First-principles data

Q: What does SevenNet-l3i5 (machine-learned potential) give for Mn2CoSi (space group I4/mmm)?
A: The C44 is 161.0 GPa, the Poisson's ratio (Voigt–Reuss–Hill average) is 0.318, the polycrystalline longitudinal elastic wave velocity v_l is 5.994 km s⁻¹, the transverse acoustic velocity v_T in polycrystalline form is 3.098 km s⁻¹ and the Debye temperature (elastic) is 461.4 K.